Calculated properties

DFT (r2SCAN) gives Co6 Fe5 In1 (#71) ((001)-plane biaxial strain: +0.8%) a net magnetic moment of 2.08 μB per atom.
PBEsol+DMFT gives In3 Ni4 Sb1 Sn2 (#156) ((0001)-plane biaxial strain: -3.6%) a largest lasting moment of a d shell in the paramagnet of 0.036 μB, a largest instantaneous moment of a d shell of 0.958 μB and a mass enhancement of the quasiparticles of 1.156.
DFT (r2SCAN) gives Cu2 Mg3 Mn3 (#71) a net magnetic moment of 1.51 μB per atom.
DFT-PBEsol predicts that Be1 Te2 Zn1 (#115) ((001)-plane biaxial strain: -1.5%) has a strain normal to the (001) plane of 1.435 %.
DFT-PBEsol gives Ag2 Al5 Ti1 (#139) a formation energy of -0.23 eV per atom.
rSCAN gives Ta3Nb2Rh (P4/mmm) a density of states within about 0.2 eV of the Fermi level of 0.805 states/eV per atom.
DFT (LDA) gives FePtCu2 (I-4m2) a theoretical band gap of 0.00 eV.
MVS gives O9 Pb3 Ta1 Zr2 (#164) a density of states within about 0.4 eV of the Fermi level of 0.306 states/eV per atom.